PBE predicts that Al3PAsSb (Cm) (remark: doubtful) has a CBM effective mass of 0.35 m₀. r²SCAN predicts that HfTiO4 (P-42_1m) (under uniaxial strain of -0.5% in the [100] direction) (remark: doubtful) has a CBM effective mass of 3.57 m₀. LDA gives Pb3AsPO8 (R3m) (under 8 GPa) a CBM effective mass of 0.58 m₀. PBEsol gives Ti2Ni2AlP (R3m) a CBM effective mass of 0.91 m₀. PBEsol predicts that KPb2PCl2 (P-6m2) (remark: doubtful: the gap is so narrow that the bands may be inverted) has a CBM effective mass of 0.57 m₀. PBEsol gives SiGe (R3m) ((11-20)-plane biaxial strain: -0.5%) (remark: doubtful) a CBM effective mass of 0.28 m₀. PBEsol+D3 gives Pb2HgI6 (P3m1) a CBM effective mass of 0.54 m₀. PBEsol gives ScInAl2O6 (Cm) a CBM effective mass of 0.38 m₀. RPBE predicts that Li2Be2CS (P4mm) has a CBM effective mass of 0.79 m₀. PBE+D3(BJ) predicts that Cs2SnPbCl3Br3 (Pm) (under 4.5 GPa) has a CBM effective mass of 0.25 m₀. PBE predicts that HfPtS4 (P2/m) has a CBM effective mass of 0.44 m₀. PBEsol gives SnC (F-43m) (on the lattice of TiC) a CBM effective mass of 0.32 m₀.